Simulation summary

HgPb<sub>2</sub>P<sub>2</sub> (space group No. 164)
functional: r2SCAN with spin-orbit coupling
E<sub>inv</sub> (r2SCAN, negative for inverted bands): 1.22 eV

Mg<sub>2</sub>Sn(CN<sub>2</sub>)N<sub>2</sub> (space group No. 164)
functional: r²SCAN
electron effective mass m*: 0.40 m_e

AlVO<sub>4</sub> (space group No. 63)
functional: r2SCAN, of the electrons alone, at long wavelengths
n<sub>max</sub> − n<sub>min</sub>: 0.085
refractive index n: 1.968

Ir4ZnB3 (space group Pmmm), wavelength: 633, thickness: 10
functional: PBEsol
lowest plasma energy E<sub>p</sub> over electric-field directions: 4.70 eV
reflectance (633 nm): 47 %
plasmonic quality factor −ε<sub>1</sub>/ε<sub>2</sub> at 633 nm: 0.00
L*: 73
a* (redness/greenness): 0.00
b* color value (+ yellow, − blue): 2

NaInSnO<sub>4</sub> (space group No. 62), temperature: 300
functional: Boltzmann equation in PET-MAD, on a structure that the potential relaxed and DFT didn't
orientationally averaged κ<sub>ph</sub> at T = 300 K from the BTE with MLIP force constants: 5.93 W/m-K
MLIP-BTE lattice thermal conductivity κ<sub>L</sub> in the best-conducting direction at 300 K: 10.70 W/m-K
lattice contribution to the thermal conductivity at 300 K, minimized over direction (Boltzmann equation, ML interatomic potential): 3.13 W/m-K
max-to-min anisotropy ratio of the phonon thermal conductivity at 300 K from BTE calculations with a machine-learned force field: 3.41
average isotopically pure lattice thermal conductivity at 300 K (BTE, machine-learning potential): 5.97 W/m-K
avg. phonon linewidth/frequency (300 K, BTE, ML potential): 2.0 %

CdClF (space group No. 129)
functional: HSE06
theoretical band gap: 3.88 eV

Sr<sub>3</sub>WN<sub>4</sub> (space group No. 114)
functional: r²SCAN
ΔE<sub>f</sub>: -1.04 eV per atom

CaY<sub>4</sub>Ge<sub>3</sub> (space group No. 162)
functional: r²SCAN
spin polarization of the current (negative for minority spin): 0.0 %
lowest Drude plasma frequency in any crystal direction: 0.57 eV
largest principal value of the plasma frequency tensor: 0.61 eV
resistivity scaling figure of merit ρ<sub>0</sub> × λ: 253.4 10⁻¹⁶ Ω m²
ρ<sub>0λ</sub> along the optimal transport axis: 243.2 10⁻¹⁶ Ω m²
highest ρλ among the transport axes: 276.6 10⁻¹⁶ Ω m²

CsBiS2 (space group R-3m)
functional: r2SCAN+rVV10
ΔE<sub>f</sub>: -0.94 eV per atom

Cs<sub>2</sub>KScF<sub>6</sub> (space group No. 225)
functional: r²SCAN
theoretical band gap: 7.89 eV

PbPa<sub>2</sub>ZrO<sub>8</sub> (space group No. 82)
functional: r²SCAN
mean atomic volume: 13.5 Å³/atom

CaMgZn<sub>2</sub>Si<sub>2</sub> (space group No. 187)
functional: r²SCAN
ρ<sub>ph</sub>(300 K) along the best-conducting direction (r2SCAN): 42.06 micro-ohm cm
resistivity anisotropy ρ<sub>max</sub>/ρ<sub>min</sub> (r2SCAN): 1.74
r2SCAN electron-phonon resistivity at 77 K in the Ziman approximation: 9.53 micro-ohm cm
temperature coefficient of the phonon-limited resistivity at 300 K in r2SCAN: 0.367 % per K
Drude momentum relaxation time at T = 300 K calculated with r²SCAN: 8.8 fs
r2SCAN plasma frequency: 3.08 eV

MoTc2Si (space group Fm-3m)
functional: linear response in PBEsol
electron-phonon coupling constant λ: 0.54

allabogdanite (Fe2P) (space group Pnma)
functional: r2SCAN, from the Fermi surface
mean plasma energy ħω_p: 1.55 eV

Sc<sub>2</sub>TiPt<sub>3</sub> (space group No. 71)
functional: r²SCAN
spectral width of the hyperbolic region: 0.00 eV
CIELAB chroma: 8
L*: 78
a* (redness/greenness): -5
b* color value (+ yellow, − blue): 6
lowest plasma energy E<sub>p</sub> over electric-field directions: 1.97 eV

Mg<sub>2</sub>Sb (space group No. 164)
functional: r2SCAN+rVV10
crystallographic density D<sub>x</sub>: 3.18 g cm⁻³
decomposition energy ΔE<sub>d</sub> (compound minus competing phases): 125 meV/atom
cohesive energy of the solid: 2.43 eV per atom

Pt4SbTe3 (space group Pm)
functional: r2SCAN+rVV10
spin polarization of the current (negative for minority spin): 0.0 %
RMS Fermi velocity v<sub>F</sub>,rms: 7.49 10⁵ m/s
lowest Drude plasma frequency in any crystal direction: 4.46 eV
resistivity scaling figure of merit ρ<sub>0</sub> × λ: 13.6 10⁻¹⁶ Ω m²
ρ<sub>0λ</sub> along the optimal transport axis: 10.2 10⁻¹⁶ Ω m²
highest ρλ among the transport axes: 17.9 10⁻¹⁶ Ω m²

NaBa<sub>2</sub>Mg<sub>2</sub>Sb<sub>2</sub>As (space group No. 194)
functional: r²SCAN
ΔE<sub>f</sub>: -0.98 eV per atom

ThCo<sub>3</sub>Ni<sub>2</sub> (space group No. 191)
functional: r²SCAN
magnetic moment: 0.00 μB per atom

LiBeN (space group P21/c)
functional: r²SCAN
ΔE<sub>f</sub>: -1.00 eV per atom

ordered Rb<sub>0.75</sub>Na<sub>0.25</sub>Ge (space group No. 115)
functional: r²SCAN
crystallographic density D<sub>x</sub>: 3.17 g cm⁻³
decomposition energy ΔE<sub>d</sub> (compound minus competing phases): 123 meV/atom
cohesive energy of the solid: 2.51 eV per atom

TiMoBe<sub>4</sub> (space group No. 216)
functional: PBEsol
ΔE<sub>f</sub>: -0.23 eV per atom

Nd2Ti2O7 (space group P-1)
functional: r²SCAN
remark: 4f levels left out
theoretical band gap: 3.43 eV

Mg<sub>5</sub>Ni<sub>2</sub>Ge (space group No. 140)
functional: PBEsol, quasi-harmonic to first order
direction-averaged linear CTE at 300 K from PBEsol: 15.4 10⁻⁶/K
average linear thermal expansion coefficient from 300 to 1000 K calculated with PBEsol: 16.3 10⁻⁶/K
average Grüneisen parameter at 300 K (PBEsol): 1.26
isochoric thermal pressure coefficient at 300 K calculated with the PBEsol functional: 2.76 MPa/K

Zr<sub>2</sub>Pd<sub>2</sub>InSb (space group No. 122)
functional: vdW-DF3-opt2
mean atomic volume: 21.3 Å³/atom

Ca3GaN3 (space group Imm2)
functional: HSE06
theoretical band gap: 1.88 eV

spinel HgIn<sub>2</sub>S<sub>4</sub>
functional: r2SCAN+rVV10
ΔE<sub>f</sub>: -0.65 eV per atom

AgCN (space group No. 160)
functional: r²SCAN
crystallographic density D<sub>x</sub>: 4.07 g cm⁻³
decomposition energy ΔE<sub>d</sub> (compound minus competing phases): 475 meV/atom
cohesive energy of the solid: 4.62 eV per atom
experiment: density 3950 kg/m³ (298 K)

PbSnF6 (space group R-3)
functional: r²SCAN
magnetic moment: 0.00 μB per atom

MgMnHf2N4 (space group I-4m2)
functional: r²SCAN
ΔE<sub>f</sub>: -1.50 eV per atom

LuBO<sub>3</sub> (space group No. 63)
functional: r²SCAN
crystallographic density D<sub>x</sub>: 6.65 g cm⁻³
decomposition energy ΔE<sub>d</sub> (compound minus competing phases): 49 meV/atom
cohesive energy of the solid: 7.09 eV per atom
experiment: LuBO3 (phase not stated): density 6.9 g/cm³

Ta<sub>3</sub>ReTc<sub>2</sub> (space group No. 164)
functional: r²SCAN
ΔE<sub>f</sub>: -0.56 eV per atom